r2SCAN meta-GGA predicts that Fe8Co2Ge (C2/m, monoclinic) has a net magnetization of 2.27 Bohr magnetons per atom.
optB86b-vdW predicts that Ta3In (P4/mmm, tetragonal) has a net magnetization of 0.00 Bohr magnetons per atom.
r²SCANh gives orthorhombic perovskite calcium hafnate a net magnetization of 0.00 Bohr magnetons per atom.
r2SCAN meta-GGA gives D022 vanadium trialuminide a net magnetization of 0.00 Bohr magnetons per atom.
r²SCANh gives ilmenite-type lithium niobate a net magnetization of 0.00 Bohr magnetons per atom.
r2SCAN meta-GGA predicts that Ti3Pd4 (I4/mmm, tetragonal) has a net magnetization of 0.00 Bohr magnetons per atom.
r²SCAN+rVV10 predicts that AgZnCl3 (C2/c, monoclinic) has a net magnetization of 0.00 Bohr magnetons per atom.
r2SCAN meta-GGA gives Sc6Co2Ru (Immm, orthorhombic) (remark: the magnetic order is undecided) a net magnetization of 0.01 Bohr magnetons per atom.
r2SCAN meta-GGA gives LuCu4Be (P-6m2, hexagonal) a net magnetization of 0.00 Bohr magnetons per atom.
r2SCAN meta-GGA gives Ti2CF (R-3m, rhombohedral) a net magnetization of 0.00 Bohr magnetons per atom.
r²SCAN+rVV10 gives Ti3Se2S4 (P3m1, trigonal) a net magnetization of 0.00 Bohr magnetons per atom.
r2SCAN meta-GGA gives Zr3S4 (Cmmm, orthorhombic) a net magnetization of 0.00 Bohr magnetons per atom.